First-principles data

HISS run on skutterudite PrRu4As12, substitutional Ir impurity at the Ru site, 1 in 8 finished: density of electronic states g(E) within roughly 0.4 eV on either side of the Fermi level = 0.262 states/eV per atom, spin polarization near E_F = 3.30 %, net spin magnetic moment per cell = 3.965 Bohr magnetons, largest single-site spin moment (m_max) = 2.031 Bohr magnetons
r2SCAN+SOC run on BaCu2P2 in Cmme finished: density of electronic states g(E) within roughly 0.4 eV on either side of the Fermi level = 0.352 states/eV per atom
r2SCAN+D3(BJ)-ATM+SOC run on vanadium monosulfide in P-6m2 finished: density of electronic states g(E) within roughly 0.4 eV on either side of the Fermi level = 0.674 states/eV per atom
vdW-DF-C09 run on La5CoSn in P4/mmm, substitutional Rh impurity at the Co site, 1 in 4 finished: density of electronic states g(E) within roughly 0.4 eV on either side of the Fermi level = 1.181 states/eV per atom
HSE run on La2Zn4GaAl3 in P-4m2, neutral Ga antisite on the Zn site (site 3 of 3), 30-atom cell finished: density of electronic states g(E) within roughly 0.4 eV on either side of the Fermi level = 0.232 states/eV per atom
rev-vdW-DF2 run on RhNi3Ge4 in Pm, neutral Rh vacancy, 32-atom cell finished: density of electronic states g(E) within roughly 0.4 eV on either side of the Fermi level = 0.339 states/eV per atom
TM run on Fe2PdPtTe8 in C2/m finished: density of electronic states g(E) within roughly 0.4 eV on either side of the Fermi level = 0.643 states/eV per atom, spin polarization near E_F = -32.98 %, largest single-site spin moment (m_max) = 0.764 Bohr magnetons
r2SCAN+D3(BJ) run on Pt12PdIn3 in P4/mmm, Cd substituting for In (site 1 of 2), 1 in 6 finished: density of electronic states g(E) within roughly 0.4 eV on either side of the Fermi level = 0.812 states/eV per atom